{"formula": "CH3* on PhEt-covered Ru(10-15) (1.8 PhEt nm⁻²)", "case": "1.69 nm² cell, PhEt: ethylbenzene", "xc": "rev-vdW-DF2", "q_Bader(ads) [e]": -0.35, "work function shift upon adsorption [eV]": -0.09, "highest adsorbate normal-mode frequency (harmonic approximation) [cm^-1]": 2811}
{"formula": "GaN", "case": "vacancy-beryllium pair (V_Ga–Be_Ga), M_tot = 1 μ_B at q = +1, M_tot = 0 μ_B at q = 0, metastable state at q = 0", "xc": "HSE06", "remark": "the same atoms are lower as another defect; such energies were too low in their lab check", "Eem^vert (e⁻ capture, initial q = +1) [eV]": 0.81, "Franck-Condon photoionization energy for electron release from charge 0 [eV]": 2.18, "vertical optical emission energy, defect to valence band, charge 0 before capture [eV]": 1.03, "E_abs for hole photoemission to the valence band from q = +1 (vertical) [eV]": 2.41}
{"formula": "the aqueous cleavage of the Ge-O bond of GeH2(GeH3)-OH (a cluster model of germanium) by F⁻", "case": "3 further explicit waters, etchant at 1 mol/L, associative path", "xc": "ωB97M-V/SMD//B3LYP-D4", "remark": "this method missed its lab check; no saddle was found, so a constrained structure stands in for it; in ωB97M-V/SMD it lies below a neighboring minimum, so is no barrier from that side", "Gibbs free energy of TS2 (Ge–O bond cleavage) relative to the separated reactants at 25 °C [kJ mol⁻¹]": 80.8}
{"formula": "Si2Zr", "sg": "Cmcm, no. 63", "case": "free-standing 0.99 nm thick (010) film, atomic layers: 6, termination: Si on Zr (both surfaces), as-cut outer layer spacing: 2.14 Å", "xc": "PBEsol on rescaled r2SCAN geometries", "remark": "not checked against measurements", "energy per atom relative to the bulk crystal at 0 K (excess atoms referenced to diamond-structure Si) [eV per atom]": 0.406, "excess energy normalized by nominal surface area (T = 0 K, extra atoms referred to diamond-phase Si) [J/m2]": 1.96}